Computed values

Crystal; Space group; Functional; Result
V3MoCr2; P4/mmm; r2SCAN; total magnetic moment per atom 0.0 Bohr magnetons per atom
CrCuNaTe3; P2_1/m, #11; r2SCAN+rVV10; average volume per atom 25 Å3/atom
UThMgO6; P-31c, #163; r2SCAN; "5f-projected electron count per U site in the occupied bands 2.4; normalized first moment of the occupied U 5f projected density of states about the VBM -1.94 eV; 2p-projected electron count per O site in the occupied bands 4.7; normalized first moment of the occupied O 2p projected density of states about the VBM -2.13 eV"
CaMnB2O6; R-3, #148; HSE06; calculated minimum direct energy gap 3.85 eV